DFT results

compound  space group  functional  remark  magnetization M [μB per atom]
AlMg  Pmma, No. 51  r2SCAN  -  0.00
Ba₄SbPO  I4mm, No. 107  r2SCAN+rVV10  -  0.00
AgCsSiTe₃  Cmme, No. 67  r2SCAN+rVV10  -  0.00
WTa₈  P3̄1m, No. 162  r2SCAN  -  0.00
Hf₂CS₂  R3̄m, No. 166  HSE06+D3  -  0.00
SnKSb  P6₃mc, No. 186  r2SCAN+rVV10  -  0.00
ZrF2  P63/mmc  HSE06+D3  -  0.00
SnZnRu₄Ta₂  R3̄m, No. 166  HSE06  -  0.00
Y₂Gd₂O₄TeF₂  R3̄m, No. 166  r2SCAN  -  0.00
RuAs₃  Im3̄, No. 204  r2SCAN  the magnetic order is undecided  0.04
InGaSe3S2  P1  r2SCAN+rVV10  -  0.00
SnSrAs₂  I4̄2d, No. 122  HSE06+D3  -  0.00
ScZr5Be2B10  Amm2  r2SCAN  -  0.00
AlGaOs  P3₁12, No. 151  HSEsol  -  0.00
AlGaTeO₆  Cmmm, No. 65  HSE06  -  0.00
Th₂GaPd₄O₃  I4/mmm, No. 139  r2SCAN  -  0.00
CuAgO₂  P6₃/mmc, No. 194  r2SCAN+U  -  0.00
Ca5IBr4F5  P4/n  r2SCAN+rVV10  -  0.00
silica  C2/c, No. 15  PBE0  -  0.00
Mo₉Si₇  I4̄2m, No. 121  r2SCAN  -  0.00
boron oxide  Imm2, No. 44  HSE06  -  0.00
In₂ZnAg₂S₅  Cm, No. 8  r2SCAN  -  0.00
CuCoTi₂  Fm3̄m, No. 225  r2SCAN  -  0.01
GaAgOS  P2₁/c, No. 14  r2SCAN  -  0.00